DFT results

Task: estimate the r2SCAN+rVV10 result for Al2SeS2 [I4_1md, tetragonal].
Answer: K_0 34 GPa

Task: estimate the DFT-r2SCAN result for the neutral O vacancy in ScCuBa2O4 [P4/mmm, tetragonal] (oxygen-rich environment).
Answer: ΔE_f 4.9 eV

Q: What does r2SCAN, against HSE06's band edges give for a Na-for-Al substitution in Al3InP4 [P-43m, cubic]?
A: The donor energy level below the bottom of the conduction band is 2.14 eV and the ionization energy of the deepest defect level, measured from the nearer band edge is 1.18 eV.

Q: What does DFT-r2SCAN give for Al16FeTi16Hf15 [P-3m1, trigonal]?
A: The maximum local magnetic moment is 3.02 μ_B, the magnetisation μ_0M is 0.00 T, the magnitude of the spin polarization at the Fermi level is 0.00 % and the FM stabilisation energy against the most favourable competing order is -47 meV per magnetic atom.

Task: estimate the r2SCAN+rVV10 result for CsAsSe3 [P2_1, monoclinic].
Answer: formation energy -0.6 eV per atom

Q: What does DFT-r2SCAN give for CuKSe [P6_3/mmc, hexagonal]?
A: The K_0 is 40 GPa.

Q: What does r2SCAN+rVV10 give for the (1 0 0) surface of ZrPbO4 [Cmmm, orthorhombic]?
A: The specific surface energy is 1.1 J m⁻².

Q: What does DFT-r2SCAN give for the (30-2) surface of Ti7Ta8RuC16 [P-1]?
A: The specific surface energy is 1.7 J m⁻².

Q: What does DFT-r2SCAN give for CuCoHf2Ge2 [P3m1, trigonal]?
A: The calculated density is 11.05 g cm⁻³, the energy relative to competing phases is 13 meV atom⁻¹, the cohesive energy of the solid is 5.43 eV per atom and the density of states at the Fermi energy is 0.11 per eV per atom.

Q: What does DFT-HSE06 give for HoSbO4 [P-1, triclinic] (remark: 4f levels left out)?
A: The calculated minimum vertical gap between the valence and conduction bands is 4.36 eV and the calculated fundamental gap including spin–orbit effects is 4.28 eV.

Task: estimate the DFT-r2SCAN result for the (2 1 1) surface of C15 Ir2Zr.
Answer: specific surface energy 2.2 J m⁻²

Task: estimate the r2SCANh result for Ga16FeBi7S32 [I4, tetragonal].
Answer: calculated density 4.43 g cm⁻³ and energy relative to competing phases 27 meV atom⁻¹

Q: What does DFT-r2SCAN give for the (-1 1 1) surface of W7Ba8N24Te [P1, triclinic]?
A: The specific surface energy is 0.4 J m⁻².

Task: estimate the DFT-r2SCAN result for HfY4N5 [Immm, orthorhombic] (remark: 100% if the elements aren't told apart).
Answer: fraction of the Wulff shape covered by the predominant {hkl} family 66 %

Q: What does DFT-PBEsol give for a neutral In vacancy in V2InN [P63/mmc] (In-rich)?
A: The ΔE_f is 1.0 eV.

Task: estimate the DFT-r2SCAN result for Ru3CoLu2 [R-3m, rhombohedral].
Answer: shear modulus G 48 GPa and modulus of elasticity in tension 131 GPa